Calculated properties

H absorbed interstitially just beneath the TiSi(210) surface with Si/Ti termination, axes b < c < a, the most weakly bound atom of an adsorbed layer of 10.3 H atoms/nm² (10 per cell), with the others left on the surface, most stable site up to 2.15 Å deep | BEEF-vdW on rescaled rev-vdW-DF2 geometries (remark: the same calculation in rev-vdW-DF2 missed its lab check on pure metals) | energy relative to H on the surface 0.08 eV
H at a subsurface interstitial site of the Ni-terminated δ-phase Ni$_{2}$Si(100) surface, lattice parameters b < a < c, adsorbed H at 9.6 atoms/nm² (5 per cell), the weakest-bound one placed in its lowest-energy site up to 2.15 Å deep, others left on the surface | r2SCAN+rVV10 on rescaled rev-vdW-DF2 geometries (remark: the same calculation in rev-vdW-DF2 missed its lab check on pure metals; reference state: metastable, as a structure with two adatoms bonded lies lower) | energy relative to H on the surface 0.91 eV
subsurface interstitial H under the Ru(10-11) surface, the most weakly bound atom of an adsorbed layer of 10.6 H atoms/nm² (7 per cell), with the others left on the surface, most stable site 2.15 to 4.3 Å deep | r2SCAN+rVV10 on rescaled rev-vdW-DF2 geometries (remark: the same calculation in rev-vdW-DF2 missed its lab check on pure metals) | energy relative to H on the surface 0.95 eV
H at a subsurface interstitial site of Sc-terminated ScSi(010), axes c < a < b, the most weakly bound atom of an adsorbed layer of 10.3 H atoms/nm² (6 per cell), with the others left on the surface, most stable site 2.15 to 4.3 Å deep | r2SCAN+rVV10 on rescaled rev-vdW-DF2 geometries (remark: the same calculation in rev-vdW-DF2 missed its lab check on pure metals) | energy relative to H on the surface -0.10 eV